DFT results

InGaAl2N4 in P3m1, (11-20) surface, 6.5 Å film / DFT-PBEsol / surface energy σ 1.72 J/m^2